Calculated properties

| Formula | System | Method | Remark | Result |
|---|---|---|---|---|
| otherwise bare Si(001) 2×1 surface whose outermost layer is Ge | reaction CH2* → CH* + H* (decomposition of an adsorbed fragment; the group's H moves to a surface Ge atom that is three or more bonds from its site) bridging neighbouring atoms of two dimers in one row (Ge and Ge), 2.36 nm² supercell | rev-vdW-DF2//r2SCAN+rVV10 | r2SCAN+rVV10 missed its lab check on barriers; a state with two lone dangling bonds may have a lower, spin-polarized form; the surface rearranged as it relaxed | energy barrier 2.36 eV; reverse activation barrier E_a,r 0.68 eV |
| bare GaAs(110) facet | reaction WF6 → WF5* + F* (dissociative adsorption), 1.35 nm² surface cell | r2SCAN+rVV10 | this method missed its lab check on barriers | forward reaction barrier from the adsorbed state 0.62 eV; TS energy vs. separated reactants 0.11 eV; reverse activation barrier E_a(rev) 0.48 eV; maximum uphill energy along the reaction pathway, from any state to any later one 0.62 eV |
| α-cristobalite SiO₂(101) surface with a single-silanol density of 4.9 nm⁻² | reaction O-Ge(OEt)3* + Sb(SiMe3)3 → O-Ge(OEt)2(Sb(SiMe3)2)* + SiMe3(OEt) (ligand swap with a co-reactant; following O-H* + Ge(OEt)4 → O-Ge(OEt)3* + EtOH; the grafted Ge is bonded to one O of the surface), 1.63 nm² surface cell | ωB97M-V//r2SCAN+rVV10 | not checked against measurements | forward reaction barrier from the adsorbed state 1.39 eV; TS energy vs. separated reactants 0.53 eV; reverse barrier from the adsorbed products 2.52 eV; energetic span of the reaction path, desorption included (largest rise from any state to a later one) 1.39 eV |
| otherwise H-covered 4H-SiC(11-20) | reaction H(g) + CH3* → CH4(g) (abstraction by a radical) at a surface Si atom, a neighbouring C bears H, 1.07 nm² cell | r2SCAN+rVV10 | this method missed its lab check on barriers | forward reaction barrier from the adsorbed state 0.78 eV; TS energy vs. separated reactants 0.75 eV; reverse barrier from the adsorbed products 1.94 eV; energetic span of the reaction path, desorption included (largest rise from any state to a later one) 0.78 eV |
| bare In0.5Ga0.5As(110) | etch step *AsH2 + *AsH → *As + AsH3(g) (AsH3 forming from AsH2 and a neighbouring AsH; once the site has reacted with 3 HBr), 1.46 nm² cell | HSE06-D3(BJ)//r2SCAN+rVV10 | not checked against measurements; a higher saddle may lie on the way; the alloy is an ordered stand-in; the initial surface may have a lower form | activation energy E_a 1.99 eV |
| amorphous InGaZnO4 with 6.9 OH per nm² | reaction OH* + NH3 → NH2* + H2O (surface group's replacement), 1.16 nm² cell | r2SCAN+rVV10 | not checked against measurements; a higher saddle may lie on the way; one patch of a glass that a learned potential made; the barrier may be largely the molecule's release from another site | barrier height ΔE‡ referenced to the adsorbed reactant state 0.76 eV; energy of the transition state with respect to the infinitely separated reactants -0.30 eV; reverse barrier from the adsorbed products 0.55 eV; overall barrier for reaction and desorption, taken as the largest uphill energy difference from any earlier to any later state 1.36 eV |
| hydroxylated (0001) surface of α-Al₂O₃ with a bridging OH density of 15.3 nm⁻² | reaction O-H* + O-SiH(NMe2)2* → (O)2SiH(NMe2)* + HNMe2 (later ligand exchange; following O-H* + SiH(NMe2)3 → O-SiH(NMe2)2* + HNMe2; the grafted Si is bonded to one O of the surface), 1.37 nm² surface cell | r2SCAN+rVV10 | this method missed its lab check on barriers; a higher saddle may lie on the way; a lower path may exist | energy barrier 0.88 eV |
| Si(100)-(2×1), with one H on each dimer atom | etch step (*Si)2(*SiH)SiF + HF(g) + H2O(g) → (*Si)2SiF2 + *SiH2 + H2O(g) (HF breaking the Si-Si dimer bond, with H2O as the proton's relay; biaxially strained by +2%), 1.23 nm² cell | rev-vdW-DF2//r2SCAN+rVV10 | r2SCAN+rVV10 missed its lab check on barriers; a higher saddle may lie on the way; the saddle covers only part of the step | ΔE‡ relative to the adsorbed reactants 1.10 eV |
| a-Si₂N₂O with coverages of 1.7 nm⁻² for NH₂, 3.4 nm⁻² for OH and 3.4 nm⁻² for NH | etch step (*N)(*O)2SiF + HF(g) → (*O)2SiF2 + *NH (HF breaking the Si-N back bond), bond cleavage at the Si initially bound to F (1.59 Å), O (1.62 Å), O (1.62 Å) and N (1.70 Å), the broken bond being 1.70 Å long, 1.18 nm² cell | rev-vdW-DF2//r2SCAN+rVV10 | r2SCAN+rVV10 missed its lab check on barriers; its edge-sharing tetrahedra may be unusually reactive; one patch of a glass that a learned potential made; one site of one small amorphous model; the surface is metastable, as it has a lower form | ΔE‡ relative to the adsorbed reactants 1.46 eV; E_TS (relative to separated reactants) 0.67 eV; back-reaction barrier from an intermediate 1.39 eV |
| β-phase Si₃N₄(0001) at coverages of 6.0 NH₂ nm⁻² and 6.0 NH nm⁻² | reaction N-H* + Ge(OMe)4 → N-Ge(OMe)3* + MeOH (first ligand exchange), 1.50 nm² supercell | r2SCAN+rVV10 | this method missed its lab check on barriers | barrier height ΔE‡ referenced to the adsorbed reactant state 0.61 eV; energy of the transition state with respect to the infinitely separated reactants -0.28 eV; reverse barrier from the adsorbed products 0.48 eV; overall barrier for reaction and desorption, taken as the largest uphill energy difference from any earlier to any later state 0.61 eV |
| HfSiO₄ glass | reaction Si-O + NH3 → Si-NH2 + H-O of one molecule with one Si-O bond, attack on Si bonded to 4 O, cleaving one typical 1.62 Å bond to O that bridges 2 Si at 138° | r2SCAN on r2SCAN+rVV10 geometries | barely checked against measurements; a learned potential made the glass; other bonds change too; probably about 0.2 eV too low, to judge by coupled cluster on molecules; the search is unsure in glasses with a metal; includes the molecule's move from another atom, where it may react more easily | barrier height from the molecule's lowest-energy configuration adjacent to the bond 2.42 eV |
| hydroxylated monoclinic ZrO2(-111), with 2.3 terminal OH, 2.3 bridging OH and 2.3 H2O per nm² | reaction O-H* + Zr(NMe2)4 → O-Zr(NMe2)3* + HNMe2 (first ligand exchange), 1.33 nm² cell | RPBE//r2SCAN+rVV10 | r2SCAN+rVV10 missed its lab check on barriers; a barrierless path may exist; a lower path may exist; other bonds change too | forward reaction barrier from the adsorbed state 0.05 eV; TS energy vs. separated reactants 1.33 eV; reverse barrier from the adsorbed products 0.07 eV |
| hydroxylated hexagonal La2O3(0001), with 10.0 OH per nm² | reaction O-H* + O-Zr(C5H5)(NMe2)2* → (O)2Zr(C5H5)(NMe2)* + HNMe2 (later ligand exchange; following O-H* + ZrCp(NMe2)3 → O-Zr(C5H5)(NMe2)2* + HNMe2; the grafted Zr is bonded to one O and one OH of the surface), 1.20 nm² cell | r2SCAN+rVV10 | this method missed its lab check on barriers; may be largely strain; other bonds change too | activation barrier from the start of the path 0.21 eV; reverse barrier from the adsorbed products 0.41 eV |
| hydroxylated In₂O₃(111) (bixbyite) with 3.4 μ-OH per nm² | reaction O-InMe2* + N2O → O-InMe(OMe)* + N2 (oxidant's insertion; following O-H* + InMe3 → O-InMe2* + CH4; the grafted In is bonded to one O and one OH of the surface), 1.78 nm² supercell | HSE06-D3(BJ)//r2SCAN+rVV10 | not checked against measurements | barrier height ΔE‡ referenced to the adsorbed reactant state 2.43 eV; energy of the transition state with respect to the infinitely separated reactants 2.07 eV; reverse barrier from the adsorbed products 4.88 eV; overall barrier for reaction and desorption, taken as the largest uphill energy difference from any earlier to any later state 2.43 eV |
| otherwise clean GaP(110) | reaction CH3* → CH2* + H* (decomposition of an adsorbed fragment; the group's H moves to a surface P atom that is three or more bonds from its site, and its C atom bonds to a surface Ga atom that is two bonds from its site) at two bonded surface atoms (Ga-CH3 and P-H), 1.25 nm² supercell | rev-vdW-DF2//r2SCAN+rVV10 | r2SCAN+rVV10 missed its lab check on barriers | energy barrier 2.80 eV; reverse activation barrier E_a,r 0.79 eV |
| Hf₂Si₂O₅N₂ glass | reaction Hf-O + NH3 → Hf-NH2 + H-O of one molecule with one Hf-O bond, at one representative 2.03 Å Hf–O bond, attacked Hf coordinated by 5 O and 1 N, leaving O by 1 Si and 2 Hf at 84° and 131° to that bond | r2SCAN on r2SCAN+rVV10 geometries | barely checked against measurements; a learned potential made the glass; other bonds change too; probably about 0.2 eV too low, to judge by coupled cluster on molecules; the search is unsure in glasses with a metal; includes the molecule's move from another atom, where it may react more easily; the attacked bond doesn't fully break | barrier height from the molecule's lowest-energy configuration adjacent to the bond 1.72 eV |
| unpassivated Pt(111) surface | reaction Cl* + H* → HCl (ligand's removal by adsorbed hydrogen; following HCl → Cl* + H*), 1.07 nm² surface cell | rev-vdW-DF2//r2SCAN+rVV10 | not checked against measurements; its electronic state is in doubt | activation barrier from the start of the path 0.68 eV; reverse barrier from the adsorbed products 0.00 eV; energetic span of the reaction path, desorption included (largest rise from any state to a later one) 0.93 eV |
| I-terminated Ge(100)-(2×1) (one I per dimer atom) | etch step (*Ge)2(*GeI)GeI + H2O(g) → (*Ge)2(*GeI)Ge(OH) + HI(g) (H2O replacing I), 1.28 nm² surface cell | HSE06-D3(BJ)//r2SCAN+rVV10 with a ωB97M-V cluster correction | r2SCAN+rVV10 missed its lab check on barriers | ΔE‡ relative to the adsorbed reactants 1.27 eV; E_TS (relative to separated reactants) 0.96 eV; reverse barrier from the adsorbed products 0.50 eV; overall reaction barrier, taken as the greatest climb from any state to a later one on the energy profile including desorption 1.27 eV |
| otherwise H-covered Ge(001) with a (2×1) reconstruction | reaction SiH3CH3(g) → SiH3* + CH3* (dissociative adsorption; SiH3 goes to the Sn atom and CH3 to the Ge atom) at the two atoms of one dimer (bare Ge and bare Sn), 2.56 nm² surface cell | r2SCAN+rVV10 | this method missed its lab check on barriers; the saddle covers only part of the step | forward reaction barrier from the adsorbed state 1.43 eV; TS energy vs. separated reactants 0.92 eV |
| Ta₂O₅ glass | reaction Ta-O + H2S → Ta-SH + H-O of one molecule with one Ta-O bond, at the bond site of the lowest-energy saddle point identified | r2SCAN+rVV10 | barely checked against measurements; a learned potential made the glass; probably about 0.2 eV too low, to judge by coupled cluster on molecules; the search is unsure in glasses with a metal; not counting bonds whose product is barely a minimum; the attacked bond doesn't fully break; a higher saddle may lie on the way; includes the molecule's move from another atom, where it may react more easily | barrier height from the molecule's lowest-energy configuration adjacent to the bond 0.75 eV |
| (110) surface of CuCl | ligand transfer Cl* + Zn(CH3)2 → CH3* + ZnCl(CH3), which hands CH3 to a top Cu atom (originally bonded to 3 Cl), 1.60 nm² surface cell | rev-vdW-DF2//r2SCAN+rVV10 | r2SCAN+rVV10 missed its lab check on barriers; a lower path may exist; the whole slab distorted, so it may not be the real surface | intrinsic barrier from the adsorbed state 0.69 eV; E_TS relative to the separated reactants 0.22 eV; reverse barrier from the adsorbed products 0.53 eV |
| bare InAs(110) | etch step (*As)2(*AsCl)InCl → the surface without it + InCl(g) (InCl leaving; once the site has reacted with 1 Cl2), 1.57 nm² cell | HSE06-D3(BJ)//r2SCAN+rVV10 | not checked against measurements; it's only for a move to another site; other bonds change too; the saddle covers only part of the step; the saddle may be that of another motion | reaction barrier 2.29 eV; reverse barrier from the adsorbed products 0.64 eV; effective barrier including desorption, defined as the largest rise from any state to a later state 2.78 eV |
| ZnO(10-10) (wurtzite, P6_3mc, clean surface) | etch step SF4(g) → F (on 2 Zn) + SF3 (on 1 O) (SF4 breaking its S-F bond), 1.34 nm² surface cell | HSE06-D3(BJ)//r2SCAN+rVV10 | not checked against measurements; a barrierless path may exist; the path starts from an adduct; the saddle covers only a later part of the step | ΔE‡ relative to the adsorbed reactants 0.03 eV; E_TS (relative to separated reactants) -1.24 eV |
| TiN(111) surface with every next-layer N site occupied by NH | reaction N-H* + SiH3(NiPr2) → N-SiH3* + HNiPr2 (first ligand exchange), 0.93 nm² surface cell | r2SCAN+rVV10 | this method missed its lab check on barriers | forward reaction barrier from the adsorbed state 1.54 eV; TS energy vs. separated reactants 0.99 eV; reverse barrier from the adsorbed products 2.27 eV; energetic span of the reaction path, desorption included (largest rise from any state to a later one) 1.54 eV |